We ran PBEsol on Nb2Mn3Sn in P63/mmc and found that its K0 is 193 GPa.
When Mn2CN in P-6m2 is calculated with r²SCAN, the K0 is 182 GPa.
We ran r²SCAN on CaCdTe2 in P-421m and found that its K0 is 31 GPa.
When Li2MgAs2 in Cmc21 is calculated with r2SCAN+rVV10, the K0 is 44 GPa.
We ran r2SCAN+rVV10 on MgMn2Te3 in I4/mmm and found that its K0 is 30 GPa.
When Na2Ti5Se8 in C2/m is calculated with r²SCAN, the K0 is 60 GPa.
We ran r2SCAN+rVV10 on BiSbS3 in R3m and found that its K0 is 36 GPa.
We ran r2SCAN+rVV10 on AgIn2SbTe2 in I-4m2 and found that its K0 is 45 GPa.
We ran r²SCAN on cesium strontium iodide (CsSrI3) in Pnma and found that its K0 is 13 GPa.
We ran r²SCAN on tetragonal molybdenum nickel boride and found that its K0 is 313 GPa.
We ran r²SCAN on Sr2NiRh2 in P-3m1 and found that its K0 is 38 GPa.
When Ni3PdO4 in Cmmm is calculated with r²SCAN, the K0 is 207 GPa.
When Hf3MnRuAlO in F-43m is calculated with r²SCAN, the K0 is 163 GPa.
We ran r²SCAN on CaTi2VN4 in P2/c and found that its K0 is 223 GPa.
We ran r²SCAN on Fe14CoGe in Cmmm and found that its K0 is 173 GPa.
We ran r²SCAN on FeCo3Ni2 in P-62m and found that its K0 is 214 GPa.
When Fr2RbScF6 in Fm-3m is calculated with r²SCAN, the K0 is 35 GPa.
When BaBe2(BO3)F3 in P63 is calculated with r2SCAN+rVV10, the K0 is 75 GPa.
When SrGe4 in P21/m is calculated with r2SCAN+rVV10, the K0 is 45 GPa.
We ran r²SCAN on HfTi2Mn8Zn in Cm and found that its K0 is 70 GPa.
We ran r²SCAN on PrZn3 in Pnma and found that its K0 is 66 GPa.
When RbGdCdSe3 in Cmcm is calculated with r2SCAN+rVV10, the K0 is 27 GPa.
When K3V2O6 in I4/mmm is calculated with r2SCAN+U, the K0 is 78 GPa.
We ran r²SCAN on Ba2YGaTe5 in Cmc21 and found that its K0 is 30 GPa.
We ran r²SCAN on Ba3CdZnSc2As2O5 in I-4m2 and found that its K0 is 81 GPa.
We ran r2SCAN+U on lithium iron sulfate fluoride (LiFe(SO4)F) in P21/c and found that its K0 is 56 GPa.
We ran r2SCAN+rVV10 on tellurium(IV) oxide (TeO2) in P21/c and found that its K0 is 30 GPa. In experiments on TeO2 (paratellurite, P41212), the bulk modulus is 43.7 GPa (298 K, adiabatic).
We ran r2SCAN+U on CdFe4V2O12 in P63/mmc and found that its K0 is 141 GPa.
When BaMg2Sb2 in P-3m1 is calculated with r²SCAN, the K0 is 40 GPa.
We ran r2SCAN+U on La2NiCoO6 in P21/c and found that its K0 is 166 GPa.
When Co4AsO7 in F-43m is calculated with r2SCAN+U, the K0 is 156 GPa.
When Mn5Ge3C in P63/mcm is calculated with r²SCAN, the K0 is 119 GPa.